Calculated properties

| formula | space group | functional | shortest distance from Sc to its first shell of neighbours [Å] | longest distance from Sc to its first shell of neighbours [Å] |
|---|---|---|---|---|
| Sc2Bi2Sb2Te9 | Cm, no. 8 | r²SCAN+D3(BJ) | 2.917 | 3.020 |
| Sc5GaN6 | C2/m, no. 12 | HSE06 hybrid DFT | 2.219 | 2.251 |
| Sc3GaAl2N6 | Cm | r2SCAN meta-GGA | 2.031 | 2.468 |